Mg₂PtAg₃O₆ (space group C2/m), (010) slab, 13.8 Å thick film
functional: PBEsol
E_vac − E_F: 4.81 eV

Ti₃PN (space group Cmcm), (110) slab, 12.1 Å thick film
functional: r²SCAN
E_vac − E_F: 3.78 eV

Ba₂Ca₇ (space group P-31m), (10-11) slab, 10.1 Å thick film
functional: r²SCAN
E_vac − E_F: 2.44 eV

L12 Pt₃Al, (311) slab, 7.0 Å thick film
functional: r²SCAN+rVV10
E_vac − E_F: 5.18 eV

Hf3Zr2CN4 (space group I4mm), (110) surface, 9.1 Å film
functional: PBEsol
E_vac − E_F: 2.39 eV

CoCu2Al, (11-20) film, about 8 Å thick, with Ti for the outermost Al
functional: r²SCAN
remark: doubtful
E_vac − E_F: 3.59 eV

TaTe2 (space group P-6m2), sheet, 4 layers
functional: rVV10
remark: doubtful: the cells may differ in a second way, such as a distortion that only some of them made, so their differences needn't come from the stated change
E_vac − E_F: 5.10 eV

Zr₅Ru (space group P4/mmm), (110) slab, 6.9 Å thick film
functional: HSE06
E_vac − E_F: 3.77 eV

SrCaRhGa, (11-20) surface slab, film thickness ~11 Å, plane indexed on the ordered lattice, In replacing the outermost Ga atoms
functional: PBEsol
E_vac − E_F: 3.23 eV

CaAgGe₂ (space group Pnma), (010) slab, 10.8 Å thick film
functional: r²SCAN+SOC
E_vac − E_F: 3.75 eV

Ti₅In, (010) surface slab, approximately 12 Å thick, with Sc on the outermost Ti sites
functional: r²SCAN
remark: doubtful
E_vac − E_F: 3.83 eV

Zr₂VN₂ (space group C2/m), (110) slab, 4.1 Å thick film
functional: r²SCAN+SOC
E_vac − E_F: 2.99 eV

YbVO4 (space group I41/amd), (100) surface, 10.5 Å film
functional: LDA
remark: doubtful
E_vac − E_F: 7.35 eV

HfZr3Au2 (space group P4mm), (110) surface, 9.2 Å film
functional: r²SCAN+rVV10+SOC
E_vac − E_F: 3.96 eV

Au3In5Sb (space group Imm2), (010) surface, 13.9 Å film
functional: PBEsol
E_vac − E_F: 4.28 eV

HfNbAg (space group P4/nmm), (100) slab, 8.5 Å thick film
functional: r²SCAN
E_vac − E_F: 3.65 eV

MgRh2Ni (space group I-4m2), (100) surface, 7.5 Å film
functional: r²SCAN
E_vac − E_F: 4.40 eV

Sr₂Cu₃O₅ (space group Cmmm), (100) slab, 5.8 Å thick film
functional: HISS
E_vac − E_F: 4.18 eV

La2Cu6P3 (space group P-62m), (10-10) surface, 18.5 Å film
functional: r²SCAN+SOC
E_vac − E_F: 2.75 eV

NiAu₂Zn₂ (space group C2/m), (001) slab, 10.6 Å thick film
functional: LDA
E_vac − E_F: 4.57 eV

Pd4Te (space group P-421c), (110) surface, 11.4 Å film
functional: r²SCAN
E_vac − E_F: 4.60 eV

BaMg₅Pt₂ (space group Immm), (010) slab, 4.1 Å thick film
functional: vdW-DF-C09
E_vac − E_F: 2.54 eV

Rh₅Cu (space group C2/m), (110) slab, 6.8 Å thick film
functional: PBEsol
E_vac − E_F: 4.74 eV

Zr₂Sn, (100) surface slab, with a thickness of about 8 Å
functional: SCAN+rVV10
E_vac − E_F: 3.89 eV

BaAu₂GaSi (space group P4/nmm), (100) slab, 6.8 Å thick film
functional: r²SCAN
E_vac − E_F: 3.43 eV

Mn₂Ge (space group I4/mmm), (001) slab, 6.1 Å thick film
functional: v2-sregTM
E_vac − E_F: 4.24 eV

La₂ScGe₂, (100) surface slab, film thickness ~8 Å, plane indexed on the ordered lattice, Ce replacing the outermost La atoms
functional: PBEsol
E_vac − E_F: 2.90 eV

Sc₃C (space group R-3m), (11-20) slab, 4.9 Å thick film
functional: PBEsol
E_vac − E_F: 3.16 eV

Ag₄CuZn₅ (space group P4/mmm), (110) slab, 8.4 Å thick film
functional: vdW-DF3-opt2
E_vac − E_F: 4.70 eV

NbS₂, ultrathin sheet
functional: HSE06
E_vac − E_F: 5.50 eV

L21 MgNi₂Sb, (110) slab, 8.6 Å thick film
functional: HSE06
remark: doubtful
E_vac − E_F: 4.09 eV

SnGe3 (space group R-3), (10-10) surface, 9.0 Å film
functional: r²SCAN+rVV10
E_vac − E_F: 4.49 eV